Within DFT-r2SCAN, N replacing C (site 3 of 8) in Ta3Si5C8 in P3m1, #156 (dopant: N, 12.5%) is found to have a unit-cell edge length a of 3.156 Å, a c of 21.56 Å, an average distance from the dopant site to its 4 nearest neighbors of 1.943 Å and a ΔV_atom/V_atom of -1.478 %.
Within DFT-r2SCAN, the (100) surface plane of V8W in I4/mmm, #139 (8.9 Å thick) is found to have a calculated Eg of 0.00 eV.
The (10-10) surface plane of Pt2Ga2Al in P-3m1, #164 (11.0 Å thick) was studied in DFT-HSE06 (remark: doubtful: it includes the strain energy of another functional's geometry), where its surface energy γ equals 1.65 J/m^2.
The (10-10) surface plane of Y3RuGa3Ge2 in P-62m, #189 (11.9 Å thick) was studied in WC, where its electronic density of states near the Fermi level (within about 0.2 eV) equals 0.482 states/eV per atom.
Within DFT-r2SCAN, Sb substituting for Ru in NbRu2Al in Fm-3m (6.25% Sb) is found to have an electronic density of states near the Fermi level (within about 0.4 eV) of 0.440 states/eV per atom.
Within SG4, the (001) surface of Ta10Nb in C2/m (7.1 Å film) is found to have a work function of 3.76 eV.
A neutral missing Mo atom (site 2 of 4) in NbMo15 in Pm-3m, #221 (32-atom cell, Mo-rich growth conditions) was studied in DFT-HSE06 (remark: doubtful: it includes the strain energy of another functional's geometry), where its formation energy equals 3.94 eV.
Within DFT-PBEsol, BaBePH in P3m1 is found to have a lowest ω_opt(Γ) (< 0 if imaginary) of 173.4 cm^-1.
A neutral missing Sb atom (site 7 of 8) in Ga5Al3Sb8 in Cm, #8 (relative to the pure elements, supercell of 48 atoms) was studied in DFT-PBEsol (remark: doubtful), where its formation energy equals 2.67 eV.
Within rVV10, an ultrathin sheet of Bi2Sb4STe8 in Cm, #8 (2 monolayers) is found to have an E_vac − E_CBM of 4.76 eV.
Neutral Al on the Pb site (site 2 of 2) in NaAlPb2O6 in R3, #146 (relative to the pure elements, supercell of 40 atoms) was studied in PBEsol+D3(BJ) (remark: doubtful: it includes the strain energy of another functional's geometry), where its formation energy equals -2.52 eV.
The (010) surface of Mg2CdS2Se in Cmc21 (7.1 Å film) was studied in MS0 (remark: doubtful: it includes the strain energy of another functional's geometry), where its surface energy γ equals 0.49 J/m^2.
A neutral Al vacancy (site 5 of 5) in In2Al5P5As2 in R3m (42-atom cell, from the pure elements) was studied in DFT-PBEsol (remark: doubtful: it relaxed to a cell whose proportions differ from the given one's by over 8%), where its formation energy equals 4.94 eV.
Within r2SCAN+SOC, Ca replacing Mg (4-fold site) in Mg9Si5 in P6_3/m, #176 (site fraction 1/18) (remark: doubtful: it includes the strain energy of another functional's geometry) is found to have a substitution energy of -0.59 eV.
Within DFT-r2SCAN, the (001) surface plane of IrCo in I4_1/amd, #141 (7.4 Å thick) (remark: doubtful) is found to have a work function of 5.06 eV.
Within TASK, the (11-20) surface of Ca3SeC3 in P-6m2 (8.1 Å film) is found to have a calculated Eg (direct) of 1.907 eV.
Within HISS, a substitutional Zn atom in Nb (columbium) in Im-3m, #229 (site fraction 1/32) is found to have an electronic density of states near the Fermi level (within about 0.4 eV) of 1.017 states/eV per atom.
Nb2CoIr5 in I4/mmm, #139 was studied in BEEF-vdW, where its electronic density of states near the Fermi level (within about 0.4 eV) equals 0.584 states/eV per atom and its excess enthalpy over a mechanical mixture of Pm-3m NbIr3 and Pm-3m NbCo3 equals 9.483 meV atom⁻¹.
Pd4In3Al in P4/mmm, #123 was studied in SOGGA (remark: doubtful: it includes the strain energy of another functional's geometry), where its formation energy per atom equals -0.63 eV per atom.
Mg replacing In (site 2 of 4) in In4GaAlSb6 in Pmm2, #25 (site fraction 1/8) was studied in HSE03 (remark: doubtful), where its electronic density of states near the Fermi level (within about 0.4 eV) equals 0.366 states/eV per atom.
K2NaCoN6O12 in Fm-3, #202 was studied in DFT-HSE06, where its unit-cell edge length a equals 10.33 Å.
Ni replacing Au (4-fold site) in BaAu2GaAl in Cmme, #67 (site fraction 1/12) was studied in DFT-PBEsol, where its electronic density of states near the Fermi level (within about 0.4 eV) equals 0.558 states/eV per atom.
Within DFT-PBEsol, Nb substituting for Ru in LiAg3Ru2O6 in C2/m (1 in 6) is found to have a spin polarisation near the Fermi level of -53.17 %.
Within HSE12, SnTaO3 in C2 is found to have a calculated Eg of 0.21 eV.